Computed values

* Mg₈Hg₃PdS₁₂ (space group P1, No. 1), (001) surface plane, alternate slab termination: r²SCAN surface formation energy 0.48 J m⁻²
* 10H-zinc monosulfide, (11-21) surface plane: r²SCAN surface formation energy 0.62 J m⁻²
* YNiGa (space group Pnma), (201) surface, no spin: r²SCAN+rVV10 surface formation energy 1.59 J m⁻²
* SrPdTl₂ (space group Cmcm, No. 63), (170) surface plane: r²SCAN surface formation energy 0.59 J m⁻²
* FeCoPt₂ (space group P4/mmm, No. 123), (110) surface plane: r²SCAN surface formation energy 2.36 J m⁻²
* MgCoGa₂ (space group Cmcm, No. 63), (010) surface plane, spin-unpolarized: r²SCAN surface formation energy 0.99 J m⁻²
* CuMgInTe₃ (space group C222₁, No. 20), (130) surface plane: r²SCAN+rVV10 surface formation energy 0.47 J m⁻²
* Sc₂Mn₃Ir (space group C2/m, No. 12), (100) surface plane: r²SCAN surface formation energy 1.85 J m⁻²
* Mg15ZnGa8P8N32 (space group P1), (11-1) surface: r²SCAN surface formation energy 1.56 J m⁻²
* Ta5Mo4Fe (space group P4/mmm), (111) surface: r²SCAN surface formation energy 2.97 J m⁻²
* C15 LaMg₂, (211) surface plane: r²SCAN surface formation energy 0.90 J m⁻²
* thorium titanate (space group C2/c, No. 15), (111) surface plane: r²SCAN surface formation energy 0.91 J m⁻²
* Ta₄Nb₄Ru (space group C2/m, No. 12), (310) surface plane: r²SCAN surface formation energy 2.51 J m⁻²
* Sc2RuZn3 (space group R-3m), (11-20) surface: r²SCAN surface formation energy 1.63 J m⁻²
* Li₂ZnGeTe₄ (space group I-4, No. 82), (101) surface plane: r²SCAN+rVV10 (remark: may be polar) surface formation energy 0.44 J m⁻²
* Cs3Tb2Br9 (space group R-3c), (12-32) surface: r²SCAN+rVV10 (remark: perhaps lowered by a distortion) surface formation energy 0.20 J m⁻²